B for Si in the film (site 1, with 3 Hf and 3 Si as neighbours) at a contact of amorphous Hf0.50Si0.50 on Si, sample 4
functional: r2SCAN (our DFT code, unrelaxed, spin orbit: False)
segregation energy from the bulk: -0.84 eV
shift of the electron barrier: 0.098 eV

Sn-for-Si substitution in layer 1 of a-Ti0.62Si0.38/Si interface sample 2 (site 1, NN: 2 Ti + 5 Si)
functional: r2SCAN (VASP, unrelaxed, k points: 4, spin orbit: False)
segregation energy from the bulk: 0.36 eV
shift of the electron barrier: -0.025 eV

Σ13(320) grain boundary in Rh with S in hole 1 and P for its roomy atom and P for its tight atom
functional: r²SCAN
segregation energy per defect: -1.42 eV
boundary energy: -1.05 J/m²
excess volume: 1.75 Å

Sb for Si in plane 2 (site 4, with 1 Co and 4 Si as neighbours) at a contact of amorphous Co0.50Si0.50 on Si, sample 2
functional: HSE06 (VASP, unrelaxed, spin: True, spin orbit: False)
segregation energy from the bulk: -1.06 eV
shift of the electron barrier: -0.370 eV

AlF insertion into ClH2Si-F
functional: MP2 (Psi4, basis: jun-cc-pV(Q+d)Z)
insertion barrier: 83.41 kJ/mol

As in a void of the film (site 1, with 3 Ti and 3 Si as neighbours) at a contact of amorphous Ti0.62Si0.38 on Si, sample 2
functional: r²SCAN
volume added by the dopant: 10.2 Å³
energy left once the dopant is taken out: -7e-05 eV
volume change left once the dopant is taken out, in size: 0.13 Å³

insertion of Al(CH3) into the H3Si–SH bond
functional: CCSD(T) at the basis limit
binding energy of the complex: 14.08 kJ/mol
insertion barrier: 44.45 kJ/mol
reaction energy: -178.32 kJ/mol

a Σ11(113) grain boundary in Rh with Si for its tight atom
functional: r²SCAN
segregation energy per defect: 0.0200 eV
boundary energy: 0.52 J/m²
excess volume: 1.13 Å
specific resistance: 0.715 fΩ m²

O/Pt(111) system at an applied strain of +3%
functional: the mean of r2SCAN and BEEF-vdW
O adsorption energy at 1/4 ML: -1.35 eV
O adsorption energy from 1/4 to 1/2 ML: -0.91 eV
O adsorption energy from 1/2 to 1 ML: 0.1 eV
change in work function at 1/4 ML: 0.17 eV
upright O vibration at 1/4 ML: 407 cm⁻¹
energy of swapping the top two layers under oxygen: 0.00 eV/atom

chemisorbed oxygen on Au(111)
functional: the mean of r2SCAN and BEEF-vdW
O adsorption energy at 1/4 ML: -0.05 eV
O adsorption energy from 1/4 to 1/2 ML: 0.66 eV
O adsorption energy from 1/2 to 1 ML: 1.78 eV
change in work function at 1/4 ML: 0.66 eV
upright O vibration at 1/4 ML: 366 cm⁻¹
energy of swapping the top two layers under oxygen: 0.00 eV/atom

BF insertion into ClH2Si-Cl
functional: MP2 (Psi4)
reaction energy: -179.33 kJ/mol

Al for Si in plane 2 (site 3, with 4 Si as neighbours) at a contact of amorphous Ni0.50Si0.50 on Si, sample 4
functional: a tunnelling model on HSE06 + spin-orbit coupling
log10 of the contact resistivity in Ω cm²: -9.29

the insertion of SiH(OH) into H3Si-SiH3
functional: HSE06 (Psi4)
singlet-triplet gap of the attacker: 140.61 kJ/mol

insertion of Al(PH2) into the H3C–SiH3 bond
functional: CCSD(T) at the basis limit
insertion barrier: 131.83 kJ/mol
reaction energy: -106.33 kJ/mol
singlet-triplet gap of the attacker: 181.13 kJ/mol

insertion of Al(NH2) into the H3CH2Si–SH bond
functional: CCSD(T) at the basis limit
binding energy of the complex: 12.23 kJ/mol
insertion barrier: 63.35 kJ/mol
reaction energy: -141.93 kJ/mol

As migration along Si³⁺-O-Si⁴⁺ at the Si(110)/SiO2 interface (model A, across site 4, Si-O-Si angle 129°)
functional: r2SCAN (CP2K, on a learned potential's structure, repeats: 2x2x1, spin orbit: False)
migration barrier: 0.53 eV

B migration in the +1 charge state along the Si²⁺–Si³⁺–O path at the Si(110)/SiO2 interface (model E, entry 42, Si–Si distance 2.34 Å, Si–O–Si angle 141°)
functional: r2SCAN (VASP, relaxed, arrangements: 3, force limit: 0.02)
energy change in the hop: -0.260 eV

Rh Σ11(113) GB with S substituted at its most open site
functional: LDA (VASP, on a learned potential's structure, mesh ang: 31.5)
segregation energy per defect: -0.91 eV
boundary energy: -0.69 J/m²

Σ9(221) GB in rhodium with B (site 1), C (site 2) and S (site 3) interstitials
functional: r²SCAN
excess volume: 1.34 Å
specific resistance: 0.819 fΩ m²

free H2(H3C)Si-OCH3
functional: ωB97M-V (PySCF)
reaction energy with an F atom: -1.761 eV

a Σ5 twist (100) grain boundary in Cu with O in hole 1
functional: r²SCAN
excess volume: 0.503 Å
specific resistance: 0.481 fΩ m²

oxygen on Rh_ML/Pt(111) exposed to 30 L O2 at 400 K
functional: BEEF-vdW (VASP)
adsorption energy of the last O atoms: -1.44 eV
mean O adsorption energy: -2.03 eV

substitutional P on Si site 3 (4 Ti and 2 Si neighbors) in layer 1 of the a-Ti0.50(Si,Ge)0.50/Si0.5Ge0.5 interface (sample 6)
functional: HSE06 (VASP, unrelaxed, k points: 2)
segregation energy from the bulk: -1.51 eV
shift of the electron barrier: -0.082 eV

O–Si⁴⁺–O migration pathway of germanium around site 17 at the interface between Si(001) and SiO2 (model A, Si–O–Si angles of 142° and 165°)
functional: HSE06 (VASP, on relaxed structures, force limit: 0.015)
migration barrier: 0.85 eV